Calculated properties

Q: What does PBEsol give for the Ag5Se2S (100) surface (#44) (8.8 Å slab) (remark: doubtful: the cells may differ in a second way, such as a distortion that only some of them made, so their differences needn't come from the stated change)?
A: The surface energy γ is 0.26 J/m².

Task: estimate the HSEsol result for the (010) surface of Fe5Si (Cmmm) (17.7 Å film) (remark: doubtful: it includes the strain energy of another functional's geometry).
Answer: surface energy γ 2.86 J/m²

Task: estimate the PBEsol result for the YInSn (11-20) surface (#156) (9.1 Å slab).
Answer: surface energy γ 0.57 J/m²

Q: What does HSE06 give for the Zr2Zn3 (001) surface (#63) (4.2 Å slab) (remark: doubtful: it includes the strain energy of another functional's geometry)?
A: The surface energy γ is 1.49 J/m².

Q: What does PBEsol give for the (010) surface of Cu2SnTe3 (Imm2) (19.3 Å film)?
A: The surface energy γ is 0.35 J/m².

Task: estimate the LDA result for the InAl3P3As (010) surface (#8) (9.9 Å slab) (remark: doubtful: it includes the strain energy of another functional's geometry).
Answer: surface energy γ 0.96 J/m²

Task: estimate the r²SCAN result for the NiAu2 (110) surface (#139) (8.0 Å slab) (remark: doubtful: it includes the strain energy of another functional's geometry).
Answer: surface energy γ 1.38 J/m²

Task: estimate the HSE06 result for the (10-10) surface of PdAg3 (P63/mmc) (9.8 Å film) (remark: doubtful: it includes the strain energy of another functional's geometry).
Answer: surface energy γ 0.89 J/m²

Q: What does r²SCAN give for the (110) surface of Ru2AlSi (P4/mmm) (6.2 Å film)?
A: The surface energy γ is 2.27 J/m².

Q: What does PET-MAD-S 1.6 (machine-learned potential) give for the Rh3Cu (11-20) surface (#187) (5.3 Å slab)?
A: The surface energy γ is 2.50 J/m².

Q: What does PBEsol give for the ordered Hf0.8Zr0.2C (110) surface (#87) (5.2 Å slab)?
A: The surface energy γ is 3.15 J/m².

Task: estimate the r2SCAN+SOC result for the MoAlN2 (11-20) surface (#156) (4.5 Å slab) (remark: doubtful: it includes the strain energy of another functional's geometry).
Answer: surface energy γ 1.51 J/m²

Q: What does HSE06 give for the MoPtNi2 (100) surface (#119) (5.4 Å slab) (remark: doubtful: it includes the strain energy of another functional's geometry)?
A: The surface energy γ is 2.78 J/m².

Q: What does HSE06 give for the (10-10) surface of Mg4Au3As (R-3m) (5.3 Å film) (remark: doubtful: it includes the strain energy of another functional's geometry)?
A: The surface energy γ is 0.68 J/m².

Task: estimate the PBEsol result for the Zr5NO2 (100) surface (#15) (10.1 Å slab).
Answer: surface energy γ 2.27 J/m²

Task: estimate the r²SCAN result for the SrCaCr2O8 (100) surface (#119) (11.1 Å slab).
Answer: surface energy γ 0.34 J/m²